1. amorphous WO3 with 4.1 OH per nm² (a model of tungsten's native oxide) versus amorphous Si3N4 with 4.3 NH2 and 4.3 NH per nm², initial uptake of bis(acetylacetonato)dioxomolybdenum with no inhibitor, precursor pressure of 10 Pa: transition-state theory on HSE06-D3(BJ)//r2SCAN+rVV10 (no better than guessing on published processes) (remark: r2SCAN+rVV10 missed its lab check on sticking probabilities; first steps on ideal surfaces, not a film's selectivity; one patch of a glass that a learned potential made; the limits are for a further step that takes 1 s or no time; the slab has a lower form; this approach missed its lab check on selectivity; uptake on Si3N4 may be too low; uptake on oxidised W is rough) lower-bound log₁₀ uptake-rate ratio, oxidised W/Si3N4, at 150 °C -13.6, lower-bound log₁₀ uptake-rate ratio, oxidised W/Si3N4, at 250 °C -14.3, lower-bound log₁₀ uptake-rate ratio, oxidised W/Si3N4, at 350 °C -12.4, upper limit of log10 of the uptake rate on oxidized W over that on Si3N4 at 150 °C 0.0, upper limit of log10 of the uptake rate on oxidized W over that on Si3N4 at 250 °C -2.6, upper limit of log10 of the uptake rate on oxidized W over that on Si3N4 at 350 °C -2.6